DFT results

compound & system & method & remark & result \\
\hline
C2H4 adsorbed on bare α-quartz SiO2(0001), closed by siloxane bridges & coverage 0.70 per nm², intact & rev-vdW-DF2//r²SCAN+rVV10 & not checked against measurements & electronic adsorption energy ΔE$_{ads}$, exothermic negative -0.16 eV \\
a-InGaZnO$_4$ at a low density of 5.24 g/cm³ & O atom (bonded to 1 In and 2 Ga; 3.23 Å from the defect) at interstitial H (charge -1; as H on metal; nearest metals In at 1.9 Å, In at 2.1 Å, Ga at 3.1 Å, Zn at 3.3 Å and Zn at 3.5 Å) & LAK on r²SCAN geometries & such values missed their lab check; a learned potential made the glass; usually not the lowest form at this charge & C_Q(¹⁷O) 5.11 MHz \\